1. N on Si's site with added H near the interface of HfO2 on Si(001), 1.8 Å into the Si from interface 1, the upper (001) face of Si against HfO2: DFT (r2SCAN) (remark: one site in one model; its depth differs with its charge; this method missed its lab check) N–H separation at charge state 0 1.035 Å, harmonic N–H stretching wavenumber in charge state 0 3162 cm⁻¹, N-H stretching-mode wavenumber including anharmonicity, charge state 0 2913 cm⁻¹, harmonic N–D stretching frequency, charge state 0 2310 cm⁻¹, anharmonic fundamental N–²H stretch wavenumber, charge state 0 2179 cm⁻¹
2. gaseous Zn(NMe2), name: (dimethylamido)zinc: binary-encounter-Bethe (BEB) theory on G0W0 levels//ωB97X-D3(BJ) (remark: this method missed its lab check) peak electron-impact TICS 12.0 Å²